With DFT-r2SCAN, we obtain for substitutional Al on the Si site (AlSi) (site 1 of 3) in Y2Ir3Si5 in #15 (1 in 20) a lattice constant a of 12.84 Å, a lattice constant b of 9.964 Å, a lattice constant c of 5.804 Å, a mean distance from the doped site to its 4 nearest neighbours of 2.499 Å and a change in volume per atom of 0.344 %.

With DFT-r2SCAN, we obtain for a neutral Ag vacancy defect (VAg) in HfAuAg in #107 (27-atom cell) a mean outward shift of the defect site's first shell of neighbours of -0.050 Å and a largest shift of a host atom of 0.152 Å.